First-principles data

compound; symmetry; measured; method; result
CsAg2PSe4; No. 23; -; r2SCAN+rVV10; "electron density of states mass 0.90 m_e; effective density of conduction states at 300 K 2.2e+19 per cm³; distance to the next conduction band 1.29 eV; hole mass 0.46 m_e; hole density of states mass 0.45 m_e; effective density of valence states at 300 K 7.7e+18 per cm³"
Ba3MnMo2O9; No. 5; -; r2SCAN+U; "electron density of states mass 1.9 m_e; effective density of conduction states at 300 K 6.6e+19 per cm³; distance to the next conduction band of its spin 0.65 eV; distance to the conduction bottom of the other spin 0.76 eV; hole mass 2.7 m_e; hole density of states mass 4.0 m_e"
Sr5Ca3Si4; Pm; -; r2SCAN meta-GGA; "electron density of states mass 0.36 m_e; effective density of conduction states at 300 K 5.4e+18 per cm³; distance to the next conduction band 0.69 eV; hole mass 0.94 m_e; hole density of states mass 2.4 m_e; effective density of valence states at 300 K 9.3e+19 per cm³"
YNb2O5N; No. 1; -; r2SCAN meta-GGA; "electron density of states mass 7.3 m_e; effective density of conduction states at 300 K 5e+20 per cm³; distance to the next conduction band 0.02 eV; hole mass 2.8 m_e; hole density of states mass 6.3 m_e; effective density of valence states at 300 K 4e+20 per cm³"
RbK3Ag2Bi2; Pm; -; r2SCAN+rVV10; "electron density of states mass 0.23 m_e; effective density of conduction states at 300 K 2.7e+18 per cm³; distance to the next conduction band 0.17 eV; hole mass 2.3 m_e; hole density of states mass 2.8 m_e; effective density of valence states at 300 K 1.2e+20 per cm³"
Tl2MgCoF6; No. 225; -; r2SCAN+U; "electron density of states mass 23 m_e; effective density of conduction states at 300 K 2.8e+21 per cm³; distance to the next conduction band of its spin 0.34 eV; hole mass 7.6 m_e; hole density of states mass 9.4 m_e; effective density of valence states at 300 K 7.3e+20 per cm³"
Ba2BiInSe5; Cmc21; -; r2SCAN+rVV10; "electron density of states mass 0.27 m_e; effective density of conduction states at 300 K 3.4e+18 per cm³; distance to the next conduction band 0.44 eV; hole mass 0.84 m_e; hole density of states mass 1.5 m_e; effective density of valence states at 300 K 4.5e+19 per cm³"
CsCuMgF6; No. 74; -; r2SCAN meta-GGA; "electron density of states mass 12 m_e; effective density of conduction states at 300 K 1e+21 per cm³; distance to the next conduction band of its spin 0.38 eV; hole mass 13 m_e; hole density of states mass 18 m_e; effective density of valence states at 300 K 1.9e+21 per cm³"
NiPt2F8; No. 12; -; r2SCAN+U; "electron density of states mass 6.0 m_e; effective density of conduction states at 300 K 3.7e+20 per cm³; distance to the next conduction band of its spin 0.10 eV; hole mass 5.9 m_e; hole density of states mass 5.5 m_e; effective density of valence states at 300 K 3.2e+20 per cm³"
LaSe2Br2; No. 2; -; r2SCAN+rVV10; "electron density of states mass 3.5 m_e; effective density of conduction states at 300 K 1.7e+20 per cm³; distance to the next conduction band 1.67 eV; hole mass 0.68 m_e; hole density of states mass 5.7 m_e; effective density of valence states at 300 K 3.4e+20 per cm³"
CsAcF4; No. 123; -; r2SCAN meta-GGA; "electron density of states mass 0.55 m_e; effective density of conduction states at 300 K 1e+19 per cm³; distance to the next conduction band 1.27 eV; hole mass 5.4 m_e; hole density of states mass 7.2 m_e; effective density of valence states at 300 K 4.9e+20 per cm³"
33R-SiC; -; SiC (6H, P63mc): hole mass 1 m_e; r2SCAN meta-GGA; "electron density of states mass 1.2 m_e; effective density of conduction states at 300 K 3.3e+19 per cm³; distance to the next conduction band 0.03 eV; hole mass 1.4 m_e; hole density of states mass 2.3 m_e; effective density of valence states at 300 K 8.9e+19 per cm³"